Compound, Symmetry, Method, ΔHf [eV atom⁻¹]
Cu2SiSSe2, Cmc21, PET-OMAD-S (machine-learned potential), -0.34
KGdS2, R-3m, r2SCAN, -2.17
Rh4CoSrP2, Immm, r2SCAN, -0.68
BiLa2SbO8, I-4, SevenNet-0 (machine-learned potential), -2.18